crystal & system & method & remark & result \\
\hline
amorphous In-Ga-Zn-O (In:Ga:Zn = 10:1:1) & In atom (bonded to 5 O; 3.64 Å from the defect) at an O vacancy (charge +2; the missing O was bonded to 2 In and 1 Zn; nearest metals Zn at 1.9 Å, In at 2.2 Å, In at 2.3 Å, In at 3.2 Å and In at 3.5 Å) & r2SCAN meta-GGA & such values missed their lab check, which had only other elements; a learned potential made the glass & ¹¹⁵In quadrupolar coupling constant C_Q -152 MHz; quadrupolar asymmetry 0.33 \\
In-Ga-O in the amorphous phase (In:Ga at. ratio 2:1) & In atom (bonded to 6 O; to 7 O without the defect; 2.36 Å from the defect) at an O vacancy (charge 0; the missing O was bonded to 1 In and 2 Ga; nearest metals Ga at 1.7 Å, Ga at 2.0 Å, In at 2.4 Å, In at 2.9 Å and Ga at 3.7 Å) & r2SCAN meta-GGA & such values missed their lab check, which had only other elements; a learned potential made the glass; it may ionize in a larger cell & ¹¹⁵In quadrupolar coupling constant C_Q -180 MHz; quadrupolar asymmetry 0.52 \\
amorphous In-Ga-Zn-O (In:Ga:Zn = 5:1:3) & In atom (bonded to 5 O; 3.30 Å from the defect) at an O vacancy holding one H (charge -1; as H on metal; the missing O was bonded to 2 In and 2 Zn; nearest metals Zn at 1.7 Å, Zn at 2.0 Å, In at 2.3 Å, In at 2.4 Å and Ga at 3.5 Å) & r2SCAN meta-GGA & such values missed their lab check, which had only other elements; a learned potential made the glass; it may ionize in a larger cell; metals trap two of the electrons, and in HSE06 such forms are almost never as stable as charge +1 & ¹¹⁵In quadrupolar coupling constant C_Q 236 MHz; quadrupolar asymmetry 0.88 \\
In-Zn-O in the amorphous phase (In:Zn at. ratio 2:1) & In atom (bonded to 5 O at 2.08 to 2.19 Å), pristine, quenched model 8 & r2SCAN meta-GGA & such values missed their lab check, which had only other elements; a learned potential made the glass & ¹¹⁵In quadrupolar coupling constant C_Q -161 MHz; quadrupolar asymmetry 0.35 \\
amorphous In-Ga-Zn oxide (In:Ga:Zn = 4:1:1) & In atom (neighbours O at 2.12, 2.13, 2.15, 2.16 and 2.19 Å; H at 1.94 Å; nearest metal In at 2.98 Å; 1.94 Å from the defect) at an O vacancy holding one H (charge +1; as H on metal; the missing O was bonded to 4 In; nearest metals In at 2.1 Å, In at 2.3 Å, In at 2.5 Å, In at 2.6 Å and Ga at 3.3 Å) & LAK on r²SCAN geometries & such values missed their lab check, which had only other elements; a learned potential made the glass & ¹¹⁵In quadrupolar coupling constant C_Q -107 MHz; quadrupolar asymmetry 0.75 \\
In-Ga-O in the amorphous phase (In:Ga at. ratio 1:2) & In atom (bonded to 6 O; to 5 O without the defect; 2.04 Å from the defect) at an O vacancy with one H 4.3 Å away (charge +1; as H on metal; the missing O was bonded to 1 In and 2 Ga; the metals nearest to the vacant site are Ga at 1.9 Å, In at 2.0 Å, Ga at 2.3 Å, In at 2.9 Å and Ga at 3.5 Å) & r2SCAN meta-GGA & such values missed their lab check, which had only other elements; a learned potential made the glass & ¹¹⁵In quadrupolar coupling constant C_Q -270 MHz; quadrupolar asymmetry 0.26 \\
In-Zn-O in the amorphous phase (In:Zn at. ratio 1:2) & In atom (bonded to 5 O at 2.08 to 2.28 Å), pristine, quenched model 6 & r2SCAN meta-GGA & such values missed their lab check, which had only other elements; a learned potential made the glass & ¹¹⁵In quadrupolar coupling constant C_Q 293 MHz; quadrupolar asymmetry 0.49 \\
a-In2O3 & In atom (bonded to 6 O; 2.60 Å from the defect) at interstitial H (charge -1; as a hydroxyl; nearest metals In at 2.5 Å, In at 2.6 Å, In at 2.8 Å, In at 2.9 Å and In at 3.3 Å) & r2SCAN meta-GGA & such values missed their lab check, which had only other elements; a learned potential made the glass; it may ionize in a larger cell; metals trap two of the electrons, and in HSE06 such forms are almost never as stable as charge +1 & ¹¹⁵In quadrupolar coupling constant C_Q -207 MHz; quadrupolar asymmetry 0.67 \\
amorphous In-Ga-Zn-O (In:Ga:Zn = 3:2:1) & In atom (bonded to 5 O at 2.06 to 2.25 Å), pristine, quenched model 5 & HSE06 on r²SCAN geometries & such values missed their lab check, which had only other elements; a learned potential made the glass & ¹¹⁵In quadrupolar coupling constant C_Q 287 MHz \\
In-Ga-O in the amorphous phase (In:Ga at. ratio 3:1) & In atom (bonded to 5 O; to 6 O without the defect; 2.63 Å from the defect) at an O vacancy holding one H (charge +1; as H on metal; the missing O was bonded to 3 In and 1 Ga; nearest metals In at 2.1 Å, In at 2.1 Å, Ga at 2.4 Å, In at 2.6 Å and In at 3.6 Å) & LAK on r²SCAN geometries & such values missed their lab check, which had only other elements; a learned potential made the glass; the sign means little, as η is near 1 & ¹¹⁵In quadrupolar coupling constant C_Q 214 MHz \\
amorphous In-Ga-Zn-O (In:Ga:Zn = 3:1:1) & In atom (bonded to 6 O; to 5 O without the defect; 3.14 Å from the defect) at an O vacancy (charge +2; the missing O was bonded to 4 In; nearest metals In at 2.2 Å, In at 2.6 Å, In at 2.7 Å, In at 3.1 Å and In at 3.6 Å) & r2SCAN meta-GGA & such values missed their lab check, which had only other elements; a learned potential made the glass & ¹¹⁵In quadrupolar coupling constant C_Q -289 MHz; quadrupolar asymmetry 0.49 \\
In-Ga-O in the amorphous phase (In:Ga at. ratio 1:1) & In atom (neighbours O at 2.05, 2.06, 2.08, 2.22 and 2.23 Å; nearest metal In at 3.29 Å; 2.56 Å from the defect) at interstitial H (charge +1; as a hydroxyl; nearest metals Ga at 2.4 Å, In at 2.6 Å, In at 2.6 Å, In at 2.7 Å and In at 2.9 Å) & r2SCAN meta-GGA & such values missed their lab check, which had only other elements; a learned potential made the glass & ¹¹⁵In quadrupolar coupling constant C_Q 200 MHz; quadrupolar asymmetry 0.54 \\